DFT results

Task: estimate the r2SCAN result for the Sc-Cl pair (Sc_Si–Cl_C) in 4H-silicon carbide [P6_3mc, No. 186] (4H polytype, charge 0, Cs symmetry, atom: the defect's Cl, with 3 Si and 1 Sc as neighbours).
Answer: on-site IFC along the stiffest principal axis (rest of the lattice fixed) 12.2 eV/Å², second-largest eigenvalue of the single-atom Hessian (all other atoms frozen) 10.4 eV/Å² and self-force constant along the softest principal axis with the rest of the lattice frozen 8.12 eV/Å²

Q: What does r2SCAN give for the O-Ga pair (O_As–Ga_As) in gallium arsenide (charge +1, C1 symmetry, atom: the defect's O, with 3 Ga as neighbours) (remark: the ground state's spin is unsure; a nearby empty level may soften the modes too much; the cell may be too small)?
A: The on-site IFC along the stiffest principal axis (rest of the lattice fixed) is 10.7 eV/Å², the second-largest eigenvalue of the single-atom Hessian (all other atoms frozen) is 9.09 eV/Å² and the self-force constant along the softest principal axis with the rest of the lattice frozen is 3.60 eV/Å².

Task: estimate the r2SCAN result for the H-Si pair (H_i–Si_La) in hexagonal lanthana [P-3m1, No. 164] (charge -2, C1 symmetry, atom: the defect's Si, with 3 O and 1 La as neighbours) (remark: the structure may be metastable in r2SCAN).
Answer: on-site IFC along the stiffest principal axis (rest of the lattice fixed) 25.1 eV/Å², second-largest eigenvalue of the single-atom Hessian (all other atoms frozen) 22.6 eV/Å² and self-force constant along the softest principal axis with the rest of the lattice frozen 13.3 eV/Å²

Task: estimate the r2SCAN result for N on O's site next to Zr on Hf's site in HfO2 [Pca21] (charge +3, at a 3-fold site of O, C1 symmetry, atom: the defect's N, with 2 O, 1 Zr and 2 Hf as neighbours).
Answer: on-site IFC along the stiffest principal axis (rest of the lattice fixed) 33.2 eV/Å², second-largest eigenvalue of the single-atom Hessian (all other atoms frozen) 24.9 eV/Å² and self-force constant along the softest principal axis with the rest of the lattice frozen 11.6 eV/Å²

Task: estimate the r2SCAN result for N on Ge's site next to Sn on Ge's site in diamond-cubic Ge [Fd-3m] (at the measured lattice, charge 0, C3v symmetry, atom: the defect's N, with 3 Ge and 1 Sn as neighbours).
Answer: on-site IFC along the stiffest principal axis (rest of the lattice fixed) 7.98 eV/Å², second-largest eigenvalue of the single-atom Hessian (all other atoms frozen) 6.21 eV/Å² and self-force constant along the softest principal axis with the rest of the lattice frozen 6.19 eV/Å²

Task: estimate the r2SCAN result for the Nb-C pair (Nb_Zr–C_O) in monoclinic zirconium dioxide (charge +3, at a 3-fold site of O, C1 symmetry, atom: the defect's C, with 2 O, 1 Nb and 2 Zr as neighbours).
Answer: on-site IFC along the stiffest principal axis (rest of the lattice fixed) 32.1 eV/Å², second-largest eigenvalue of the single-atom Hessian (all other atoms frozen) 20.2 eV/Å² and self-force constant along the softest principal axis with the rest of the lattice frozen 9.81 eV/Å²

Q: What does r2SCAN give for C on O's site in HfZrO4 [Pc] (polar orthorhombic phase, Hf and Zr in alternate (001) planes, charge +3, at a 4-fold site of O, C1 symmetry, atom: the defect's C, with 2 O, 1 Hf and 2 Zr as neighbours)?
A: The on-site IFC along the stiffest principal axis (rest of the lattice fixed) is 33.2 eV/Å², the second-largest eigenvalue of the single-atom Hessian (all other atoms frozen) is 30.2 eV/Å² and the self-force constant along the softest principal axis with the rest of the lattice frozen is 10.5 eV/Å².

Q: What does r2SCAN give for the vacancy-Si pair (V_Zn–Si_Zn) in zinc oxide (charge 0, C1 symmetry, atom: the defect's Si, with 4 O as neighbours) (remark: further local modes may be missing)?
A: The on-site IFC along the stiffest principal axis (rest of the lattice fixed) is 46.4 eV/Å², the second-largest eigenvalue of the single-atom Hessian (all other atoms frozen) is 37.6 eV/Å² and the self-force constant along the softest principal axis with the rest of the lattice frozen is 35.9 eV/Å².

Q: What does r2SCAN give for the H-Te pair (H_i–Te_As) in aluminum arsenide (charge 0, C3v symmetry, atom: the defect's H, with 1 Al as neighbours)?
A: The on-site IFC along the stiffest principal axis (rest of the lattice fixed) is 8.77 eV/Å², the second-largest eigenvalue of the single-atom Hessian (all other atoms frozen) is 1.96 eV/Å², the self-force constant along the softest principal axis with the rest of the lattice frozen is 1.95 eV/Å² and the ΔZPE (H − D, harmonic approximation) is 54 meV.

Task: estimate the r2SCAN result for Ge on Al's site next to interstitial H in wurtzite AlN [P63mc] (charge 0, Cs symmetry, atom: the defect's H, with 1 Ge and 2 Al as neighbours).
Answer: on-site IFC along the stiffest principal axis (rest of the lattice fixed) 10.8 eV/Å², second-largest eigenvalue of the single-atom Hessian (all other atoms frozen) 9.39 eV/Å², self-force constant along the softest principal axis with the rest of the lattice frozen 6.71 eV/Å² and ΔZPE (H − D, harmonic approximation) 84 meV